Calculated properties

According to transition-state theory on optB88-vdW//r2SCAN+rVV10 (no better than guessing on published processes), the initial uptake of MoCl5 after the inhibitor aniline (100 Pa; a layer with a one-molecule gap in each cell wherever it stays) on bare Mo(110) versus amorphous Si3N4 with 4.3 F and 4.3 NH per nm² (precursor pressure of 10 Pa) (remark: r2SCAN+rVV10 missed its lab check on sticking probabilities; first steps on ideal surfaces, not a film's selectivity; one patch of a glass that a learned potential made; the limits are for a further step that takes 1 s or no time; the slab has a lower form; this approach missed its lab check on selectivity; uptake on Mo(110) may be too high) has a lower limit of log10 of the uptake rate on Mo(110) over that on fluorinated Si3N4 (250 °C) of 0.2, a lower limit of log10 of the uptake rate on Mo(110) over that on fluorinated Si3N4 (400 °C) of 0.8, a lower limit of log10 of the uptake rate on Mo(110) over that on fluorinated Si3N4 (550 °C) of 1.4, a upper limit of log10 of the uptake rate on Mo(110) over that on fluorinated Si3N4 (250 °C) of 3.1, a upper limit of log10 of the uptake rate on Mo(110) over that on fluorinated Si3N4 (400 °C) of 3.4 and a upper limit of log10 of the uptake rate on Mo(110) over that on fluorinated Si3N4 (550 °C) of 3.5.